{"formula": "initially bare β-Si3N4(10-10), after replacing 2 N by 3 O at 4.5 places per nm²", "case": "1.32 nm² cell", "xc": "r²SCAN+rVV10", "remark": "a rebuilt layer, which a real surface needn't reach; from a provisional projection; the slab may be too thin", "average per-bond O–Si ICOHP of introduced oxygen (coordinated by 2 Si, at least one exceeding its height by more than 0.6 Å) [eV]": -8.92, "average ICOBI-derived bond order between added O and its bonded Si neighbors (2 in all, at least one more than 0.6 Å above it)": 0.74}
{"formula": "Si0.5Ge0.5(100)-(2×1), with one H on each dimer atom, after adsorbing 3.3 O per nm²", "case": "1.23 nm² cell", "xc": "r²SCAN+rVV10", "remark": "a rebuilt layer, which a real surface needn't reach; from a provisional projection; one random arrangement of the alloy", "average per-bond O–Si ICOHP of introduced oxygen (coordinated by 2 Si, at least one exceeding its height by more than 0.6 Å) [eV]": -8.27, "average ICOBI-derived bond order between added O and its bonded Si neighbors (2 in all, at least one more than 0.6 Å above it)": 0.75}